{"formula": "gas-phase reaction vtms → Si(CH2)(CH3)(CHCH2) + CH4", "case": "vtms: vinyltrimethylsilane, SiC5H12", "xc": "ωB97M-V//PBE0-D3(BJ)", "remark": "not checked against measurements", "ΔH_rxn at 298 K [kJ mol⁻¹]": 208.0}
{"formula": "Mg2Ir5ZnB2", "sg": "P4/mbm", "case": "r2SCAN structure", "xc": "HSE06 + Boltzmann transport with a constant mean free path", "remark": "the same calculation in r2SCAN missed its lab check; so anisotropic that a polycrystal's value can lie far from the mean", "effective carrier density derived from the magnitude of the averaged Hall coefficient at 295 K [×10²² cm⁻³]": 7.18, "Hall mobility per nm of mean free path at 295 K [cm²/(V s)]": 0.686}
{"formula": "a free-standing (100) film of 8 cation layers cut from tetragonal (P42/nmc) Hf0.5Zr0.5O2", "case": "indexed on a 3.6 × 3.6 × 5.2 Å cell, Hf and Zr in alternate planes, at +1.5% biaxial strain, bare", "xc": "LDA on r2SCAN+rVV10 geometries", "remark": "not checked against measurements; the film left that phase as it relaxed, and what it became depends on the search", "slab excess energy over the equally strained bulk, divided by the combined area of both faces [J/m²]": 1.461, "E − E_bulk(monoclinic P21/c, unstrained) [meV per cation]": 554.7, "unsigned vacuum potential jump ΔV_vac between opposite faces [eV]": 0.00}
{"formula": "cubic InP", "sg": "No. 216", "case": "point defect V_In, charge 0, spin 1/2, about Cs symmetry, nucleus: P with 4 In at 2.55 to 2.59 Å, 2.59 Å from the atom with the most spin", "xc": "DD-PBE0 on HSE06 geometries", "remark": "a lower, rearranged state exists; the state is in doubt", "∫(ρ↑ − ρ↓) dV over the atom's Voronoi cell [electrons]": 0.062}
{"formula": "gaseous TiF4(NH3)⁻", "case": "doublet, anion of: amminetetrafluorotitanium", "xc": "ωB97X-D3(BJ)", "smallest titanium–fluorine internuclear separation (central atom to ligand) [angstrom]": 1.884, "longest Ti(center)–F(ligand) distance [angstrom]": 1.917, "Ti–N interatomic distance [angstrom]": 2.366, "smallest ∠(F–Ti–F) [degrees]": 97, "max. bond angle F-Ti-F [degrees]": 132, "smallest angle subtended at titanium by its fluorine and nitrogen neighbours [degrees]": 78}
{"formula": "TiN(111), with a full layer of O in the places of the next N, after adsorbing 6.5 Cl per nm²", "case": "reaction 1/2 Cl2(g) → Cl(surface), 0.93 nm² supercell", "xc": "rev-vdW-DF2//r2SCAN+rVV10", "remark": "not checked against measurements; a rebuilt layer, which a real surface needn't reach", "average ΔE of reaction over the coverage range from zero to the present coverage [eV]": -1.47, "average ΔE of reaction over the coverage range from 3.2 per nm² to the present coverage [eV]": -1.02}
{"formula": "EtOH adsorbed on bare CoSi2(111), ending in a Si-Co-Si trilayer", "case": "0.91 intact molecules per nm²", "xc": "r2SCAN+rVV10", "shortest bond length between an O atom of the adsorbate and an Si atom of the surface [angstrom]": 1.88, "largest Δd(C-O) on adsorption [angstrom]": 0.054, "largest Δd(O-H) on adsorption [angstrom]": 0.013}
{"formula": "the gas-phase reaction [ZnMe(OMe)]2 → 2 ZnMe(OMe)", "xc": "a collision-limit estimate on ωB97M-V//PBE0-D3(BJ)", "remark": "not checked against measurements", "maximum possible log10 k∞ at 200 °C, k∞ in s⁻¹": 0.8, "maximum possible log10 k∞ at 300 °C, k∞ in s⁻¹": 3.8, "maximum possible log10 k∞ at 400 °C, k∞ in s⁻¹": 6.0}
{"formula": "low-density a-InGaZnO4 model with ρ = 5.53 g·cm⁻³", "case": "O atom (neighbours Ga at 1.84 Å (which has 4 O), Zn at 1.92 Å (4 O), In at 2.07 Å (5 O)), quenched, defect-free, sample ID 8", "xc": "r2SCAN", "remark": "not checked against measurements; a learned potential made the glass", "initial-state O 1s core-level binding energy shift relative to the O average in the defect-free film [eV]": 0.41}
{"formula": "reaction [MoCl(OH)3(H2O)2] + Cl⁻ + H⁺ ⇌ [MoOCl2(H2O)3] + H2O in aqueous solution", "xc": "ωB97M-V/C-PCM//B3LYP-D4 with no outer waters and a literature proton hydration energy", "remark": "not checked against measurements, and ωB97M-V/SMD's mean absolute error on binding constants is 8.1 log units", "log_10 K (25 °C)": 4.7}
{"formula": "amorphous-phase GeS2", "case": "one Ar atom, in the limiting constriction of one cell, whose centre lies 2.48 Å from the nearest atom of the undistorted network, shortest contact 3.02 Å for Ar···S", "xc": "transition-state theory on r2SCAN+rVV10", "remark": "not checked against measurements; a learned potential made the glass; the top is approximate, as no saddle converged; uncertain by an order of magnitude or more; a real film may be far more permeable", "log₁₀ gas permeability in mol·m/(m²·s·Pa), that cell, dilute limit, 25 °C": -26.2, "log₁₀ gas permeability in mol·m/(m²·s·Pa), that cell, dilute limit, 200 °C": -21.7, "log₁₀ gas permeability in mol·m/(m²·s·Pa), that cell, dilute limit, 400 °C": -19.4}
{"formula": "BN", "sg": "No. 216", "case": "point defect Ru_B, +1 charge state, 1 × 10²⁰ defects per cm³, excluding phonon scattering by free carriers", "xc": "HSE06 (partly with r2SCAN force constants) + T-matrix and Boltzmann transport", "remark": "the same calculation in r2SCAN missed its lab check on dopants that give free carriers; the defect's scattering is probably a little low; from a small supercell, whose images affect the defect strongly", "phononic thermal conductivity kph at 200 K [W m-1 K-1]": 453, "phononic thermal conductivity kph at 400 K [W m-1 K-1]": 337, "phononic thermal conductivity kph at 600 K [W m-1 K-1]": 289}
{"formula": "amorphous In-Zn oxide (In:Zn = 1:5)", "case": "O atom (neighbours Zn at 1.90 Å (which has 4 O), Zn at 1.93 Å (4 O), Zn at 2.05 Å (4 O), In at 2.30 Å (5 O); 2.5 Å from the defect) at interstitial H (charge 0; as H on metal; nearest metals Zn at 1.8 Å, In at 2.0 Å, Zn at 2.8 Å, Zn at 2.9 Å and Zn at 3.0 Å)", "xc": "HSE06 on r2SCAN geometries", "remark": "a learned potential made the glass; the structure isn't a minimum in HSE06; this form is never the stable one in HSE06", "isotropic ¹⁷O hyperfine constant a_iso [MHz]": -28.2, "principal ¹⁷O HFCC (smallest in magnitude) [MHz]": -15.7, "principal value of A(¹⁷O) with the second-largest magnitude [MHz]": -15.8, "¹⁷O hyperfine principal value (largest in magnitude) [MHz]": -53.2}
{"formula": "second transition state in the aqueous cleavage of the Si-C bond of Si(OH)3-CH2SiH3 (a cluster model of SiC or SiCO) by acid hydrolysis with H3O⁺", "case": "4 further explicit waters, etchant at 1 mol/L, direct path with no adduct; at this point: Si-O forms, Si-C breaks and H transfer", "xc": "ωB97M-V/SMD//B3LYP-D4", "Wiberg bond index of the Si–C bond to the leaving group": 0.22, "IAO charge on the central Si atom [e]": 1.95, "IAO charge q(C) of the leaving atom [e]": -0.96, "Wiberg bond index of the forming Si–O bond": 0.05}
{"formula": "gaseous Mg(OH)", "case": "name: hydroxomagnesium", "xc": "ωB97M-V//ωB97X-D3(BJ)", "remark": "not checked against measurements", "vertical ionization potential [eV]": 7.39, "adiabatic ionisation energy [eV]": 7.33, "EA (vertical) [eV]": 1.11, "adiabatic electron affinity [eV]": 1.19, "negative-ion vertical detachment energy [eV]": 1.23}
{"formula": "HF-modified GaN(0001) (5.7 HF adsorbed per nm², top Ga initially 75% OH-capped and 25% H2O-capped)", "case": "1.05 nm² supercell", "xc": "r2SCAN+rVV10", "remark": "a rebuilt layer, which a real surface needn't reach; from a provisional projection; the polar slab has an unscreened field; the starting surface has a lower form", "mean H-N ICOHP for added hydrogen bonded to 1 N [eV]": -9.25, "mean hydrogen–nitrogen bond order (ICOBI) for added hydrogen bound to 1 N": 0.82}